Crystal; Space group; System; Method; z − z(unrelaxed terrace) [angstrom]; Shortest F-Cu interatomic distance [angstrom]
Cu; Fm-3m; atomic fluorine adsorbed on the (111) surface, F* in the middle of the terrace (CN = 1 to terrace Cu), one adsorbate per 7.6 Å step length, non-reconstructed (332) vicinal slab, 11.7 Å terraces, close-packed B-step with a triangular microfacet; GGA-PBEsol; 1.84; 1.84